First-principles data

trigonal NaPuSnCl6 in No. 163 was studied in r2SCAN+U, where its average volume per atom equals 29.1 Å^3/atom.